Computed values

According to r2SCAN, BaLa₂ZnSe₅ in #140 has an electron effective mass of 0.49 m_e. At the PET-OMAD-S (machine-learned potential) level, Ga₅Al₂P₄As₃ in #160 shows a formation energy of -0.40 eV/atom. According to PBEsol, NbTiSi in #69 has a polycrystalline longitudinal sound velocity of 7.419 km s⁻¹, a polycrystalline transverse sound velocity of 4.401 km s⁻¹ and a Debye temperature from elastic constants of 581.0 K. At the AK13 level, BaSrIn₄O₈ in #6 shows a direction-averaged hole mass mh (harmonic mean) of 1.750 m_e. According to PBEsol, W2RhCo in I4/mmm has a unit-cell parameter a of 3.784 Å, a cell length c of 7.615 Å, a crystallographic density Dx of 16.13 g/cm^3 and an average nearest-neighbour interatomic distance of 2.676 Å. According to PBEsol, Ag3Al5 in P2/m has a room-temperature resistivity of 7.8 μΩ-cm. At the r2SCAN level, Li₃Lu₃ZnAg₂ in #174 shows a mean atomic volume of 20.6 Å^3/atom. According to r2SCAN, HfTiGe₄ in #38 (+1.2% (001) biaxial strain) has a calculated band-gap energy of 0.00 eV.